First-principles data

a-HfO2 slab with 6.7 surface OH per nm², HfCl4 adsorbed on a full inhibitor layer of butyltrihydroxysilane (bound by Si(nBu)(OH)3 + OH* → SiC4H11O3* + H2O; 4.2 per nm²), 1.19 nm² supercell, gas pressure 10 Pa by transition-state theory on HSE06-D3(BJ)//r2SCAN+rVV10 (remark: not checked against measurements; one patch of a glass that a learned potential made; the reference layer relaxed to a lower form; with estimated vibrations) → log10 of the fractional coverage of physisorbed or chemisorbed intact molecules in equilibrium with the gas at 250 °C, not counting reactions -7.3
clean (0001) facet of Ru, tetrakis(dimethylamido)hafnium adsorbed on a full inhibitor layer of pentanenitrile (bound by BuCN → C5H8N* + ½ H2; 2.5 per nm²), 1.57 nm² supercell, gas pressure 10 Pa by transition-state theory on optB88-vdW//r2SCAN+rVV10 (remark: not checked against measurements; with estimated vibrations) → log10 of the fractional coverage of physisorbed or chemisorbed intact molecules in equilibrium with the gas at 250 °C, not counting reactions -6.5
bare TiN(100) surface, RuO4 adsorbed on a full inhibitor layer of 1-hexyne (bound by BuCCH → C6H9* + ½ H2; 5.6 per nm²), 1.78 nm² supercell, gas pressure 10 Pa by transition-state theory on optB88-vdW//r2SCAN+rVV10 (remark: not checked against measurements; it binds more strongly between the inhibitors; its electronic state is in doubt; the adsorbed precursor is ionized, so this holds only at about one per cell; with estimated vibrations) → log10 of the fractional coverage of physisorbed or chemisorbed intact molecules in equilibrium with the gas at 250 °C, not counting reactions -4.1
bare W(110), MoO2Cl2 adsorbed on a full inhibitor layer of ethanol (bound by EtOH → C2H5O* + ½ H2; 6.7 per nm²), less one molecule per cell,, 1.48 nm² cell, gas at 10 Pa by transition-state theory on rev-vdW-DF2//r2SCAN+rVV10 (remark: not checked against measurements; it binds more strongly between the inhibitors; the adsorbed precursor is ionized, so this holds only at about one per cell; the reference layer relaxed to a lower form; with estimated vibrations) → log10 of the fractional coverage of physisorbed or chemisorbed intact molecules in equilibrium with the gas at 400 °C, not counting reactions -8.0